Computed values

AuInSn₂(11-20) surface in R3m, No. 160, 6.5 Å thick
functional: DFT (PBEsol)
E_vac − EF: 4.12 eV

MnP-type IrSi in Pnma, (010) surface, 8.1 Å film
functional: r2SCAN+SOC
remark: doubtful: it includes the strain energy of another functional's geometry
surface energy: 2.05 J/m²

Sr2Ag, (101) film, about 10 Å thick, with La for the outermost Sr
functional: r2SCAN meta-GGA
DOS within ~0.2 eV of EF: 1.159 states/eV per atom

Zr₃Ti₃Ge₂Si in P-62m, No. 189
functional: LAK
remark: doubtful: it includes the strain energy of another functional's geometry
E_form: -0.79 eV/atom